Simulation summary

At the r²SCAN+rVV10, contact part level, LiFeP (P4/nmm) (element: Fe) shows a Fermi contact hyperfine field at Fe of 14.1 T.